At the PBEsol level, the band of the O-H stretch of hydrogen-bonded OH bonded to Si (one mode per cell) at the reacting site after the step O-SiMe3* + MoO2Cl2 → O-MoO2Cl* + SiMe3Cl (earlier: SiMe3(NMe2) binds at O-H and loses NMe2 as HNMe2) on α-cristobalite SiO2(101) with 4.9 single silanols per nm² (1.6 nm² cell) (remark: not checked against measurements; the product may have lower forms) shows an IR intensity per cell with the field normal to the surface of 190 km/mol.

At the PBEsol on r2SCAN+rVV10 geometries level, a shorted capacitor of polar (Pca21) Hf0.5Zr0.5O2 (001) between Mo(110) electrodes (8 cation planes thick, ordered alloy, bcc Mo strained to fit the film, abrupt single-domain model, polarization counted from cubic fluorite, with Pt in place of the metal of the electrode's first plane at its top interface, polarized toward the top interface) (remark: not checked against measurements; an electrode reconstructed) shows an out-of-plane E-field in the film (negative if depolarizing) of 7.4 MV/cm.